Computed values

Cr3RuO6F2 (P-3m1) / a learned potential, which relaxed it where DFT didn't / V (MLIP-relaxed): 9.86 A^3/atom / energy of formation from structural optimisation using only a machine-learning force field: -1.871 eV per atom / ΔE<sub>hull</sub> from MLFF-only structural relaxation: 198 meV atom⁻¹
monoclinic Gd<sub>2</sub>Sc<sub>2</sub>OsCl<sub>4</sub> (C2/c) / r2SCAN / mass density: 5.53 g/cm^3 / formation energy with respect to competing phases: 23 meV atom⁻¹ / energy of cohesion: 4.96 eV per atom
orthorhombic RbNiMoCl<sub>6</sub> (P222<sub>1</sub>) / r2SCAN+U+rVV10 / theoretical E<sub>g</sub> (direct): 2.45 eV
Cs1 I2 Tl1 (P4/mmm) / PBE / mass density: 5.49 g/cm^3 / formation energy with respect to competing phases: 57 meV atom⁻¹ / energy of cohesion: 2.41 eV per atom
cubic NaTh<sub>7</sub> (Fm-3m) / r2SCAN+rVV10 / mass density: 11.04 g/cm^3 / formation energy with respect to competing phases: 187 meV atom⁻¹ / energy of cohesion: 5.51 eV per atom / electronic DOS g(E<sub>F</sub>): 1.25 per eV per atom
tetragonal Rh<sub>3</sub>PdHg<sub>4</sub>Tl<sub>2</sub> (I4/mcm) / r2SCAN / mass density: 13.71 g/cm^3 / formation energy with respect to competing phases: 52 meV atom⁻¹ / energy of cohesion: 2.68 eV per atom / electronic DOS g(E<sub>F</sub>): 0.32 per eV per atom
tetragonal Co<sub>2</sub>TeSe (P4mm) / r2SCAN+rVV10 / theoretical energy gap: 0.00 eV
orthorhombic Ca<sub>2</sub>CuFeO<sub>4</sub> (Imma) / r2SCAN+rVV10 / theoretical E<sub>g</sub> (direct): 0.79 eV
triclinic Rb<sub>2</sub>Co<sub>3</sub>F<sub>12</sub> (P-1) / r2SCAN+U / formation energy: -2.30 eV per atom
Ba1 K2 Se4 Sn1 (Fddd) / PBE / mean atomic volume: 35.3 A^3/atom
tetragonal KAgTe<sub>2</sub> (P4/nmm) / r2SCAN / formation energy: -0.59 eV per atom
orthorhombic LiMn<sub>2</sub>Cl<sub>6</sub> (Fdd2) / r2SCAN+U / mass density: 2.62 g/cm^3
monoclinic NaBTeO<sub>5</sub> (C2/c) / r2SCAN / formation energy: -1.69 eV per atom
orthorhombic Zn<sub>3</sub>FeSe<sub>3</sub>S (Pmm2) / r2SCAN / site magnetic moment (max.): 3.28 Bohr magnetons / magnetic polarization J: 0.00 T / ferromagnetic stabilization energy relative to the lowest competing magnetic order: -179 meV per magnetic atom
monoclinic Al<sub>2</sub>O<sub>2</sub>BrCl (Pm) / r2SCAN+rVV10 / mass density: 3.35 g/cm^3 / formation energy with respect to competing phases: 252 meV atom⁻¹ / energy of cohesion: 4.97 eV per atom
cubic BaAlBO<sub>4</sub> (F-43m) / HSE06 / mean atomic volume: 14.1 A^3/atom
tetragonal potassium azide (I4/mcm) / HSE06 / theoretical E<sub>g</sub> (direct): 5.52 eV / mass density: 1.98 g/cm^3 / formation energy with respect to competing phases: 6 meV atom⁻¹ [measured: density 2.038 g/cm³]
monoclinic K<sub>2</sub>CuAuBr<sub>6</sub> (P2<sub>1</sub>/c) / r2SCAN+rVV10 / formation energy with respect to competing phases: -1 meV atom⁻¹ / energy of cohesion: 2.86 eV per atom
KYGeS4 (P21) / HSEsol / formation energy: -1.42 eV per atom
cubic ZrFe<sub>4</sub>Co (F-43m) / r2SCAN / total magnetic moment per atom: 1.82 Bohr magnetons per atom
cubic LaNi<sub>4</sub>F<sub>12</sub> (Im-3) / r2SCAN / mean atomic volume: 13.1 A^3/atom
orthorhombic indium(I) tetrafluoroborate (Pnma) / HSE06 / theoretical E<sub>g</sub> (direct): 5.38 eV
orthorhombic GdHfSn (Pnma) / r2SCAN / rigidity modulus: 43 GPa / modulus of elasticity: 109 GPa
orthorhombic CsLuBiF<sub>7</sub> (Cmcm) / r2SCAN / mean atomic volume: 18.2 A^3/atom
monoclinic Li<sub>2</sub>MgBeH<sub>6</sub> (P2<sub>1</sub>/m) / r2SCAN / mass density: 1.05 g/cm^3 / formation energy with respect to competing phases: 53 meV atom⁻¹ / energy of cohesion: 2.54 eV per atom
tetragonal BaZnPF (P4/nmm) / r2SCAN / mass density: 5.15 g/cm^3 / formation energy with respect to competing phases: -14 meV atom⁻¹ / energy of cohesion: 4.05 eV per atom
rhombohedral LiVF<sub>3</sub> (R3c) / r2SCAN+U / formation energy: -3.05 eV per atom
monoclinic MgMn<sub>2</sub>FeO<sub>4</sub> (Pc) / r2SCAN+U / mass density: 5.09 g/cm^3 / formation energy with respect to competing phases: 20 meV atom⁻¹
tetragonal NaMn<sub>2</sub>AsTe (I4mm) / r2SCAN+rVV10 / mass density: 4.62 g/cm^3 / energy of cohesion: 3.34 eV per atom
Na4Cu4Se3S (P63/mmc) / r2SCAN / mass density: 4.40 g/cm^3 / formation energy with respect to competing phases: 26 meV atom⁻¹ / energy of cohesion: 3.28 eV per atom
tetragonal BeFeN<sub>2</sub> (I-42d) / r2SCAN / formation energy: -0.35 eV per atom
cubic Ti<sub>4</sub>H<sub>3</sub> (Pm-3m) / PBE / total magnetic moment per atom: 0.00 Bohr magnetons per atom